Computed values

## GaSe-type In2SSe homobilayer with S-terminated inner faces, Se-terminated outer faces and In pairs mid-layer, sliding from the AbbA BccB to the AbbA CaaC stacking, sites lettered from the bottom, anions in capitals
rev-vdW-DF2 results
remark: not checked against measurements; sensitive to the choice of valence shells
interlayer E_bind: 15.87 meV/Å²
E_barrier for interlayer sliding: 22.95 meV per unit cell
areal sliding energy barrier: 1.692 meV/Å²
ideal interlayer shear strength: 375 MPa

## a bilayer of PtSSe (S-Pt-Se from the bottom) on HfS2 sliding from AbC AcB to AbC BaC stacking, sites lettered from the bottom, anions in capitals, strained to a common lattice
rev-vdW-DF2 results
remark: not checked against measurements; sensitive to the choice of valence shells
areal interlayer binding energy of the AbC AcB stacked bilayer: 18.94 meV/Å²
sliding barrier per cell (AbC AcB start): 19.86 meV per unit cell
areal energy barrier to sliding, leaving the AbC AcB stacking configuration: 1.747 meV/Å²
sliding barrier per cell (AbC BaC start): 11.96 meV per unit cell
peak interlayer shear stress (AbC AcB start): 382 MPa

## bilayer of BiTeBr (Te-Bi-Br from the bottom) sliding from AbC AcB to AbC BaC stacking, sites lettered from the bottom, anions in capitals
rev-vdW-DF2 results
remark: not checked against measurements; sensitive to the choice of valence shells
areal interlayer binding energy of the AbC BaC stacked bilayer: 14.35 meV/Å²
sliding barrier per cell (AbC BaC start): 22.54 meV per unit cell
areal energy barrier to sliding, leaving the AbC BaC stacking configuration: 1.422 meV/Å²
sliding barrier per cell (AbC AcB start): 18.29 meV per unit cell
peak interlayer shear stress (AbC BaC start): 291 MPa

## 5-layer MoSe2 with AbA BcB AbA CaC AbA stacking, sites lettered from the bottom, anions in capitals
optB86b-vdW results
remark: not checked against measurements; sensitive to the choice of valence shells
per-interface interlayer cohesive energy: 24.97 meV/Å²

## bilayer of GaSe-type GaInS2 (S-In-Ga-S from the bottom) on HfSe2 sliding from AbC AbbA to AbC BccB stacking, sites lettered from the bottom, anions in capitals, strained to a common lattice
DFT-LDA results
remark: not checked against measurements; the LDA lacks long-range dispersion
interlayer binding energy (in AbC AbbA stacking): 11.48 meV/Å²

## a stack of WS2, MoS2 and WS2 (bottom to top) in AbA BcB CaC stacking, sites lettered from the bottom, anions in capitals, strained to a common lattice
rev-vdW-DF2 results
remark: not checked against measurements; this method probably binds layers somewhat too strongly
per-interface interlayer cohesive energy: 22.58 meV/Å²

## an antiparallel bilayer of MgCl2 on SnS2 sliding from AbC AcB to AbC BaC stacking, sites lettered from the bottom, anions in capitals, strained to a common lattice
rev-vdW-DF2 results
remark: not checked against measurements; this method probably binds layers somewhat too strongly
areal interlayer binding energy of the AbC AcB stacked bilayer: 13.51 meV/Å²
sliding barrier per cell (AbC AcB start): 11.37 meV per unit cell
areal energy barrier to sliding, leaving the AbC AcB stacking configuration: 0.979 meV/Å²
sliding barrier per cell (AbC BaC start): 11.09 meV per unit cell

## antiparallel bilayer of GaSe-type AlS on GaS sliding from AbbA BaaB to AbbA CbbC stacking, sites lettered from the bottom, anions in capitals, strained to a common lattice
DFT-LDA results
remark: not checked against measurements; the LDA lacks long-range dispersion
interlayer binding energy (in AbbA BaaB stacking): 8.27 meV/Å²